Calculated properties

Crystal; Symmetry; Functional; Reflectivity (450 nm) [%]; Reflectivity (550 nm) [%]; Reflectivity (633 nm) [%]; Reflectivity (650 nm) [%]
AuIn6Sr; P4/mmm; r2SCAN; 68; 63; 64; 65
SrAu3Zn2; P6/mmm; r2SCAN; 47; 84; 83; 83
ZrPdZn2; P21/m; r2SCAN; 54; 57; 53; 53
Cu7GaSi2; I4/mmm; r2SCAN; 29; 83; 89; 89
Zr5NiAs3; P63/mcm; r2SCAN; 44; 52; 52; 52
Cu3SiTi2; P63/mmc; r2SCAN; 55; 53; 54; 53
AuMg3Sr; P21/m; r2SCAN; 70; 71; 73; 73
GaPt5Sc2; Pbam; r2SCAN; 60; 60; 59; 59